DFT results

| formula | case | theory | remark | result |
|---|---|---|---|---|
| a free-standing (100) film of 8 cation layers cut from tetragonal (P42/nmc) HfO2 | indexed on a 3.6 × 3.6 × 5.2 Å cell, with 1 × (O replaced by NH) on each face per 37 Å² cell | r2SCAN+rVV10 | the same calculation in HSE06 missed its lab check; it may have no barrier to the lower form; sensitive to the arrangement of H; only metastable; the k-mesh can miss a band edge | ionisation energy (from the bulk band edge, mean of both faces) 6.53 eV |
| vacuum-separated Hf0.5Zr0.5O2 (001) slab containing 6 cation layers and constructed from the monoclinic structure (space group P21/c) | Hf planes alternating with Zr planes, H2O coverage: 4 per 27 Å² cell on each face | HSE06 on r2SCAN+rVV10 geometries | this method missed its lab check; some molecules are loosely bound and turn easily; sensitive to the arrangement of H; the k-mesh can miss a band edge | ionisation energy (from the bulk band edge, face with the lower vacuum level) 7.42 eV |